Simulation summary

* Al2Cu4Sr3 (C2/m, No. 12): PET-OMat-S (machine-learned potential) formation energy -0.19 eV per atom
* In5GaTeSe5 (Cm), sheet, 1 layer: r²SCAN+D3(BJ) formation energy -0.55 eV per atom
* Al3Zn6Sr3Si2Ge (C2, No. 5): SevenNet-l3i5 (machine-learned potential) formation energy -0.34 eV per atom
* AlMo (P4/nmm, No. 129): HSE06 (remark: doubtful: it includes the strain energy of another functional's geometry) formation energy -0.26 eV per atom
* Ag8Zn2Ga (C2/m): SOGGA (remark: doubtful: it includes the strain energy of another functional's geometry) formation energy -0.04 eV per atom
* SnPbCd2K4 (Amm2, No. 38): GGA-PBEsol formation energy -0.19 eV per atom
* germanium(II) oxide (GeO) (Pmn21, No. 31), two-dimensional (2D) nanosheet, 1L: HSE06 (remark: doubtful: it includes the strain energy of another functional's geometry) formation energy -1.08 eV per atom
* RuPt7Al8 (Pm-3m): LDA (remark: doubtful: it includes the strain energy of another functional's geometry) formation energy -0.94 eV per atom
* Ni2Pd2Ca3SrAs8 (Cm, No. 8): MACE-MPA-0 (machine-learned potential) formation energy -0.72 eV per atom
* Zn6Rh3Ta2Hf (Cmm2, No. 35): HSE06 formation energy -0.39 eV per atom
* W5MoSrS8 (P1, No. 1): GGA-PBEsol formation energy -0.82 eV per atom
* Cu2MgSiS2Se2 (Fmm2, No. 42): GGA-PBEsol formation energy -0.63 eV per atom
* Al2NiSc (Cmcm, No. 63): GGA-PBEsol formation energy -0.67 eV per atom
* In3AlGa2Sb6 (P31m): MACE-MPA-0 (machine-learned potential) formation energy -0.13 eV per atom
* ordered CdS0.75Se0.25 (Pmn21, No. 31): vdW-DF2 (remark: doubtful: it includes the strain energy of another functional's geometry) formation energy -0.68 eV per atom
* Sn4HfSSe9 (Cm, No. 8): r²SCAN+D3(BJ)-ATM+SOC (remark: doubtful: it includes the strain energy of another functional's geometry) formation energy -0.64 eV per atom
* Mg2PtLa6 (P-62m, No. 189): PET-OMat-S (machine-learned potential) formation energy -0.29 eV per atom
* CsTiTeSe (Cc): LDA (remark: doubtful: it includes the strain energy of another functional's geometry) formation energy -0.98 eV per atom
* Hf3S5Te (P31m, No. 157), two-dimensional (2D) nanosheet, 1L: mBEEF (remark: doubtful: it includes the strain energy of another functional's geometry) formation energy -1.56 eV per atom
* Sc2GaAl2N5 (R-3m): PET-MAD-S 1.6 (machine-learned potential) formation energy -1.47 eV per atom
* Ti3Pt2Ni (P21/m): MACE-MPA-0 (machine-learned potential) formation energy -0.74 eV per atom
* ordered MoSe1.5Te0.5 (C2/m, No. 12), two-dimensional (2D) nanosheet, 1L: r²SCAN (remark: doubtful: it includes the strain energy of another functional's geometry) formation energy -0.60 eV per atom
* Pt2SnSe6 (P-31m, No. 162): rev-vdW-DF2 formation energy -0.37 eV per atom
* Al2NiIr2Zr3Mg (Amm2, No. 38): SevenNet-0 (machine-learned potential) formation energy -0.73 eV per atom